Calculated properties

formula	case	theory	remark	In 3d core-level shift (CLS) from the mean In binding energy in the pristine film [eV]
amorphous In-Ga-Zn oxide (In:Ga:Zn = 3:2:1)	In atom (with a share of the trapped electrons; neighbours O at 2.15, 2.24 and 2.32 Å; nearest metal Ga at 2.67 Å; 4.01 Å from the defect) at interstitial H (charge -1; as a hydroxyl; nearest metals Ga at 2.4 Å, In at 2.7 Å, Ga at 2.8 Å, Ga at 3.0 Å and Ga at 3.0 Å)	LAK ΔSCF on r²SCAN geometries	not checked against measurements; a learned potential made the glass; metals trap two of the electrons, and in HSE06 such forms are almost never as stable as charge +1; without the cell's charged background, about 0.2 eV higher per unit of positive charge	-0.31